Computed values

| compound | symmetry | case | method | remark | N(E) within ~0.2 eV of EF [states/eV per atom] |
|---|---|---|---|---|---|
| NbZr4CN4 | R3m | (0001) biaxial strain, ε∥ = +3.6%, ε⊥ = 0 | r²SCAN | doubtful: the k-mesh, or the interpolation on it, may be too coarse | 0.345 |